DFT results

A surface O atom (bonded to H and 2 Al, and to Al of the adsorbate; level with the adsorbate-free surface's top heavy atom; one of 2 alike) beside the adsorbed product of the step O-H* + Al(OiPr)3 → O-Al(OiPr)2* + iPrOH on hydroxylated α-Al2O3(0001), with 15.3 bridging OH per nm² (coverage 0.73 per nm²) was studied in r²SCAN on r²SCAN+rVV10 geometries (remark: the product may have lower forms), where its Q_Bader of O (ground state) equals -1.52 e, its Bader charge on O in the core-hole state, including the charge of the hole equals -0.93 e and its max–min spread in initial-state O 1s chemical shifts among like atoms equals 0.30 eV. Within PBE0-D3(BJ) on r²SCAN+rVV10 geometries, the reaction Se-Se + H2 → Se-H + H-Se of one molecule with one Se-Se bond in amorphous-phase As2Se3 (chosen typical bond 2.37 Å, attacked Se 1×Se + 1×As, leaving Se 1×Se + 1×As at 101° to the bond) (remark: the same calculation in r2SCAN+rVV10 missed its lab check on reaction energies; a learned potential made the glass) is found to have an E(product) − E(empty glass) − E(free molecule) of -0.06 eV.